* isolated slab of 6 cation layers cleaved from bulk Fm-3m fluorite CeO2 parallel to (100), with 4 adsorbed H2O per face in a 29 Å² surface unit cell: r2SCAN+rVV10 (remark: the same calculation in HSE06 missed its lab check; some molecules are loosely bound and turn easily; sensitive to the arrangement of H; the k-mesh can miss a band edge) ionisation energy (from the bulk band edge, mean of both faces) 7.30 eV
* InGaZnO4 with an amorphous structure, Ga atom (bonded to 4 O; to 5 O without the defect; 2.86 Å from the defect) at an O vacancy holding two H (charge 0; as two H on metals; the missing O was bonded to 1 Ga and 3 Zn; nearest metals Zn at 1.7 Å, Zn at 1.9 Å, Zn at 2.5 Å, Ga at 3.1 Å and In at 3.4 Å): r2SCAN meta-GGA (remark: not checked against measurements; a learned potential made the glass; with the core hole its sign may differ) initial-state Ga 1s binding-energy shift (relative to its element's mean in the defect-free film) -0.03 eV, initial-state Ga 1s binding-energy shift (relative to the same atom without the defect) -0.12 eV
* gas-phase dissociative ionization e⁻ + AuMe(PMe3) → AuMe + PMe3⁺ + 2 e⁻: PBE0-D3(BJ)//ωB97X-D3(BJ) (remark: not checked against measurements) thermochemical threshold energy at 0 K 9.64 eV
* the aqueous cleavage of the Si-O bond of Si(OH)F2-OSiH3 (a cluster model of SiO2) by HF2⁻, 1 further explicit water, etchant at 1 mol/L, associative path: DLPNO-CCSD(T)/CBS//B3LYP-D4 plus ωB97M-V/SMD solvation (remark: this method missed its lab check; the change with temperature is unreliable; with so few waters the separated reactants lie too high, so the etchant seems too reactive) log10 of the Eyring rate per bond in s⁻¹ (80 °C, 1 mol/L of etchant) 6.6
* bare CoSi2(111), ending in a Si-Co-Si trilayer, B atom (bonded to 3 Cl, and to Co of the surface) of intact adsorbed BCl3, coverage 0.91 per nm²: RPBE ΔSCF on r2SCAN+rVV10 geometries (remark: not checked against measurements; at best metastable, as a reacted form is lower) core-level B 1s binding-energy shift (relative to B bonded to 3 Cl in gaseous BCl3, after adding the adsorbate-free surface's work function) -2.82 eV
* monoclinic HfO2 (P21/c), tellurium incorporated on the oxygen sublattice, O site, CN = 4 (Hf), d_avg = 2.20 Å, M = 1 μB (q = +3), 0 μB (q = +2), metastable at q = +2: HISS (remark: it has rearranged away from the named sites; one charge is never the lowest (negative U)) mass-weighted displacement ΔQ between the charge states (+3/+2) 3.53 amu^½ Å, largest displacement of an atom between the charge states (+3/+2) 0.26 Å
* Co(0001) (clean surface), reaction TiCl4 → TiCl3* + Cl*, 0.84 nm² surface unit cell, gas-phase pressure of 10 Pa: transition-state theory on rev-vdW-DF2//r2SCAN+rVV10 (remark: this method missed its lab check on sticking probabilities) Arrhenius activation energy of the reaction from the adsorbed state (250 °C) 0.23 eV, log10 of the rate constant of the reaction from the adsorbed state in s⁻¹ (250 °C) 10.7, log10 of the reverse rate constant in s⁻¹ (250 °C) 10.3, log10 of the forward rate per site in s⁻¹, ignoring the reverse reaction (250 °C) 4.2
* bare monoclinic ZrO2(-111), Si atom (in Cl3Si; bonded to 3 Cl, and to O of the surface) of reacted SiCl4 (split into Cl3Si (on O and Zr) and Cl (on Zr)), coverage 0.75 per nm²: HSE06 ΔSCF on r2SCAN+rVV10 geometries (remark: not checked against measurements; other products may be lower) core-level Si 2p3/2 binding-energy shift (relative to Si bonded to 4 Cl in gaseous SiCl4) -1.37 eV
* aqueous cleavage of the Si-C bond of Si(OH)3-C2H5 (a cluster model of a low-k film, as made or after a plasma) by OH⁻, plus 3 explicit H2O, etchant conc. 1 M, proceeding associatively: ωB97M-V/SMD//B3LYP-D4 (remark: this method missed its lab check) Gibbs energy barrier at 25 °C (largest rise from the reactants or any minimum reached first) 137.4 kJ/mol, log10 of the Eyring rate per bond in s⁻¹ (25 °C, 1 mol/L of etchant) -11.3, log10 of the second-order Eyring rate constant per bond in L mol⁻¹ s⁻¹ (25 °C, dilute limit) -11.0
* 4H-CSi, chlorine incorporated on the carbon sublattice neighboring a vacancy on the carbon sublattice, both defects at cubic (k) sites of the C sublattice, net magnetic moment 0 μB at q = +3 and 1 μB at q = +2, not the lowest-energy form but a metastable one at q = +3: HSE06 hybrid DFT (remark: from an extrapolated curve; such barriers missed their lab check, and real ones can be far lower) classical capture barrier from the configuration-coordinate curves (electron capture at charge +3) 0.96 eV
* Ru (P63/mmc), diffusion of interstitial chlorine, along the fastest axis, almost isotropic, Cl2 pressure of 1 bar, dilute-solution approximation, compound formation neglected: RPBE + harmonic transition-state theory on rescaled r2SCAN geometries and vibrations (remark: not checked against measurements; the small cell strains the interstitial, raising its energy; the small cell strains the saddle, raising its energy) log10 of the permeability in atoms/(m s) (100 °C) -87.2, log10 of the permeability in atoms/(m s) (400 °C) -40.6, log10 of the permeability in atoms/(m s) (800 °C) -18.9
* amorphous oxide of In and Zn in the atomic ratio 2:1, In atom (bonded to 5 O; 3.26 Å from the defect) at interstitial H (charge -1; as a hydroxyl; nearest metals In at 2.5 Å, Zn at 2.6 Å, In at 2.7 Å, In at 2.9 Å and In at 2.9 Å): HSE06 on r2SCAN geometries (remark: such values missed their lab check, which had only other elements; a learned potential made the glass; it may ionize in a larger cell; metals trap two of the electrons, and in HSE06 such forms are almost never as stable as charge +1; includes a lasting rearrangement of the glass) quadrupole coupling C_Q of ¹¹⁵In -141 MHz
* gas-phase reaction MoOCl4 + Si(OH)2(OSiH3)2 → MoO(OSi(OH)(OSiH3)2)Cl3 + HCl, second reactant: a molecular model of a geminal silanol; surface modeled: silica: ωB97X-D3(BJ) (remark: the new group bends back onto the metal, which a surface may not allow) Mo-O distance (new bond in the first product) 1.85 Å, Mo-O Mayer bond order (new bond in the first product) 1.05, Hirshfeld charge on the Mo in the first product 0.88 e
* SiO2 on Si(001) under 1.5% biaxial tension, O atom (bonded to 2 Si at 1.63 to 1.65 Å with an angle of 132°; 3.4 Å from the defect's centre; 1.7 Å into the amorphous SiO2 from the interface) at an O vacancy (charge 0; 0.3 Å into the Si from the interface) in a stack: HSE06 ΔSCF (remark: atoms' shifts narrowly missed their lab check; one small model of the interface) core-level O 1s binding-energy shift (relative to the same atom without the defect) 0.03 eV
* IrSnY (Pnma), r²SCAN geometry, b < a < c setting: DFT (PBEsol) product ρλ of resistivity and mean free path (constant mean free path, along a) 12.8 ×10⁻¹⁶ Ω m², product ρλ of resistivity and mean free path (constant mean free path, along b) 15.6 ×10⁻¹⁶ Ω m², product ρλ of resistivity and mean free path (constant mean free path, along c) 30.0 ×10⁻¹⁶ Ω m², product ρλ of resistivity and mean free path (constant mean free path, from the conductivity's mean over directions) 17.1 ×10⁻¹⁶ Ω m²
* cubic diamond (C), carbon self-interstitial, charge +1, spin 1/2, about D2 symmetry, nucleus: C with 4 C at 1.52 to 1.54 Å, 4.64 Å from the atom with the most spin, mean of 4 alike: PBEsol on HSE06 geometries isotropic ¹³C hyperfine coupling a 3.28 MHz, axial ¹³C hyperfine coupling b (A∥ = a + 2b) 0.52 MHz, net spin on the atom (in its Voronoi cell) 0.004 electrons
* gas-phase silylation Rh(EtCp)(CO)2 + SiH4 → Rh(SiH3)(CO)2 + EtCpH, EtCpH: 1-ethylcyclopentadiene: transition-state theory with Eckart tunneling on PW6B95-D3(BJ)//ωB97X-D3(BJ) (remark: not checked against measurements; part of the path wasn't followed, so the barrier may be higher) log10 of the rate constant in cm³ molecule⁻¹ s⁻¹ (100 °C, high-pressure limit) -32.4, log10 of the rate constant in cm³ molecule⁻¹ s⁻¹ (200 °C, high-pressure limit) -28.3, log10 of the rate constant in cm³ molecule⁻¹ s⁻¹ (300 °C, high-pressure limit) -25.6, log10 of the rate constant in cm³ molecule⁻¹ s⁻¹ (400 °C, high-pressure limit) -23.7
* gas-phase reaction AsCl2(NiPr2) → AsCl2 + NiPr2: a collision-limit estimate on ωB97M-V//PBE0-D3(BJ) (remark: not checked against measurements) log10 of an upper bound on the high-pressure rate constant in s⁻¹ (200 °C) -7.0, log10 of an upper bound on the high-pressure rate constant in s⁻¹ (300 °C) -2.2, log10 of an upper bound on the high-pressure rate constant in s⁻¹ (400 °C) 1.0
* RuSi (Pm-3m), (100) surface, 17.5 Å slab, with a stepped cut in a cell of 4.12 × 4.12 Å, for the Si atom 2.40 Å below the outermost atom: r2SCAN meta-GGA (remark: r2SCAN probably overstates the clean faces' magnetism) Bader charge 1.00 e, shortest Si-Ru distance 2.394 Å
* Si(110), with one H on each top Si atom, after adsorbing 9.6 H per nm², reaction 1/2 H2(g) → H(surface), 1.25 nm² cell: HSE06//r2SCAN+rVV10 (remark: r2SCAN+rVV10 missed its lab check on metals; a rebuilt layer, which a real surface needn't reach) mean reaction energy (from zero up to this coverage) 0.08 eV, mean reaction energy (from 6.4 per nm² up to this coverage) 0.14 eV
* WO3 (P21/c), interstitial F: r2SCAN meta-GGA (remark: the spin is unsure; a lower state may be missing; the guest may have taken a host atom's site) unpaired electrons (charge +3) 0.0
* non-polar orthorhombic (Pbcn) HfO2 with Ce on 6.25% of the cation sites, stress-free, one quasi-random Hf30Ce2O64 cell: HSE06 on r2SCAN+rVV10 geometries (remark: not checked against measurements) calculated band gap (counting any defect levels) 4.22 eV
* pair of neutral Zr and Te atoms in vacuum, lowest state found, impact parameter b = 0, vs. E_cm: scalar-relativistic MP2 (remark: not checked against measurements) distance of closest approach (at 1 eV) 1.962 Å, distance of closest approach (at 3 eV) 1.902 Å, distance of closest approach (at 10 eV) 1.760 Å, distance of closest approach (at 30 eV) 1.543 Å, distance of closest approach (at 100 eV) 1.237 Å, distance of closest approach (at 300 eV) 0.957 Å
* CZr (Fm-3m), Cu impurity, chemical-potential range limited by precipitation of the pure elements or by vacancies forming spontaneously, without other compounds as competing phases: PBEsol on r2SCAN geometries (remark: the same calculation in r2SCAN missed its lab check) equilibrium activation energy of diffusion by C vacancies, from its most stable site (Zr-rich) 2.82 eV, equilibrium activation energy of diffusion by C vacancies, from its most stable site (C-rich) 3.78 eV